Formula; Space group; Case; Theory; Remark; Energy of formation [eV per atom]; lab value
γ-germanium nitride; -; -; DFT (PBEsol); -; -0.12; Ge3N4 (phase not stated): formation enthalpy = -15.7 kcal/mol (298 K)
InAlO₃; Cm; -; DFT (PBEsol); -; -2.25; -
BiSb; P4/mmm; started as P4/mmm; WC; doubtful: it includes the strain energy of another functional's geometry; 0.05; -
Ta₅CrC₃N₃; Imm2; -; PET-OMat-S (machine-learned potential); -; -0.61; -
Sc₅GaN₆; P3̄m1; -; DFT (r2SCAN); -; -1.85; -
Mg₂VAu₅B₂; P4/mbm; -; DFT (PBE); -; 0.10; -
Ag₃Sn; Fm3̄m; -; DFT-LDA; -; 0.00; Ag3Sn (Pmmn): formation enthalpy = -16.8 kJ/mol, or -0.0435 eV/atom (298 K)
AuAg; Pm-3m; -; DFT (PBE); -; -0.02; Ag0.5Au0.5 (alloy, Fm-3m): formation enthalpy = -0.95 kcal/mol, or -0.0412 eV/atom (solid solution)
Mg₂AlVO₆; Cc; -; r2SCAN+rVV10; doubtful: it includes the strain energy of another functional's geometry; -2.96; -
MoPtSi; F-43m; -; MACE-MPA-0 (machine-learned potential); -; -0.01; -
W₂MoReS₈; Pm; -; rev-vdW-DF2; -; -0.82; -
Fe₂PtPdNi₄; Pmmm; -; PET-OMat-S (machine-learned potential); -; -0.12; -
CsPbI₂Br perovskite; P4/mmm; -; DFT (PBEsol); -; -1.24; -
NaCuH₂O₂; C2; -; MACE-MPA-0+D3(BJ) (machine-learned potential); -; -1.08; -
Pb₃NiRhO₆; R3̄c; -; PBE+U; -; -1.26; -
TaZrTiS₆; -; atomically thin sheet; DFT (PBE); -; -1.30; -